1. Sc2Cr4Ga3N3 (space group C2/c): r2SCAN meta-GGA electron mass (at 14° from a) 1.1 m_e, electron mass (along b) 1.6 m_e, electron mass (at 14° from the normal to the ab plane) 1.7 m_e
2. Ba2CaS2I2 (space group I4/mmm): r2SCAN+rVV10 electron mass (in the ab plane) 0.94 m_e, electron mass (along c) 0.47 m_e
3. GaSnCl3 (space group R-3): r2SCAN+rVV10 electron mass (in the ab plane) 1.1 m_e, electron mass (along c) 0.67 m_e
4. MnInCl2F (space group P4/mmm): r2SCAN+U electron mass (in the ab plane) 0.40 m_e, electron mass (along c) 0.19 m_e